Crystal; Symmetry; System; expt.; Functional; Remark; Result
Ge4N8SiSn; I-4, no. 82; -; -; PBE; doubtful; ΔHf 0.0 eV/atom
PdPtSe4; P21/c, no. 14; (010)-oriented surface, 11.8 Å film; -; PBE; -; computed minimum direct band gap 0.420 eV
CHfTi; R3m, no. 160; point defect P_{C}, under +0.5% of biaxial strain in the (0001) plane, 8.33% P; -; PBEsol; -; density of states within about 0.4 eV of the Fermi energy 0.610 states/eV per atom
SiSn; R-3m; Ga substituting for Si, 1 in 14; -; LDA; doubtful: it includes the strain energy of another functional's geometry; energy of substitution -0.8 eV
Ca4GeO2SnSr2; Cmmm, no. 65; -; -; SevenNet-0 (machine-learned potential); -; ΔHf -1.6 eV/atom
w-indium nitride; -; (10-10)-oriented surface, 12.4 Å film; -; optB88-vdW; doubtful: it includes the strain energy of another functional's geometry; surface energy 1.4 J/m²
alpha-Bi2Pd; -; (010)-oriented surface, 4.3 Å film; bulk Bi2Pd (α, C2/m): band gap = 0 eV (a metal, no gap); r²SCAN; -; computed band gap 0.0 eV
Ag3Cu; Pm-3m, no. 221; -; -; PET-MAD-S 1.6 (machine-learned potential); -; bulk modulus B 96 GPa